Calculated properties

SbS2 (C2/m) / G0W0@r2SCAN (with r2SCAN's spin-orbit coupling added) / calculated least direct gap by G0W0 with spin-orbit coupling: 2.11 eV / calculated excess of the least direct gap over the band gap by G0W0 with spin-orbit coupling: 0.38 eV
indium sulphide (In2S3) (I4_1md) / r2SCAN+rVV10 / net magnetic moment: 0.00 μB per atom
NdCu2Ge2 (I4/mmm), (103) surface / DFT-r2SCAN / surface energy: 1.05 J/m²
Tl3Ca4O9 (C2/m) / r2SCAN+rVV10 / volume: 13.8 Å³ per atom
Ti3InO (Cmcm) / DFT-r2SCAN (remark: the magnetic order is undecided) / largest atomic moment: 0.18 μB / magnetisation: 0.00 T / size of the spin polarisation at Fermi level: 0.00 % / lead of parallel spins over the best other order: -1 meV per magnetic atom
BiScO4 (P2/c) / DFT-r2SCAN / density: 6.97 g/cm³ / energy above competing phases: 25 meV/atom / cohesive energy: 5.06 eV/atom
Ba2YInTe5 (Cmc2_1) / r2SCAN+rVV10 (remark: no self-trapped carrier was found) / hole self-trapping energy: 0.00 eV
Zn3Mo2O9 (P21/m), (001) surface / DFT-r2SCAN / surface energy: 0.50 J/m²
SrZn(SeO3)2 (P2_1/c) / DFT-r2SCAN / formation energy: -1.63 eV per atom
PuNi3-type NdIr3, (01-15) slab / DFT-r2SCAN / surface energy: 2.06 J/m²
Ba2YAg5S6 (C2/m) / r2SCAN+rVV10 / volume: 22.8 Å³ per atom
ordered MgSiAs1.5P0.5 (C2) / r2SCAN+rVV10 / volume: 22.5 Å³ per atom